## ZrCl4 adsorbed on Si-CH3-terminated a-SiO2 (4.1 Si-CH3 nm⁻²), coverage 0.69 per nm², intact
r²SCAN+rVV10 results
remark: one small patch, and a learned potential made the glass; at best metastable, as a reacted form is lower in r2SCAN+rVV10
shortest bond length between an Zr atom of the adsorbate and an O atom of the surface: 2.39 angstrom
largest Δr(Zr–Cl) upon adsorption: 0.089 angstrom